DFT results

| compound | symmetry | system | method | remark | surface energy [J m⁻²] | experiment |
|---|---|---|---|---|---|---|
| Cu2O | Cmcm | (100) surface, t_film = 7.4 Å | r2SCAN+D4 | - | 0.7 | - |
| MgO | P63mc | (10-10) surface, t_film = 11.3 Å | HSE03 | doubtful: it includes the strain energy of another functional's geometry | 1.6 | MgO (phase not stated): surface energy = 1.2 J/m² (single crystal, 77 K, approximate mean effective surface energy to initiate cleavage, pre-cracked and tested at -196 C, double-cantilever beam cleavage) |
| Co2Rh | P4/nmm | (100) surface, t_film = 5.2 Å | optPBE-vdW | doubtful: it includes the strain energy of another functional's geometry | 2.4 | - |
| Ag4Zn5Al | P4/mmm | (110) surface, 7.9 Å film | DFT-PBEsol | - | 1.1 | - |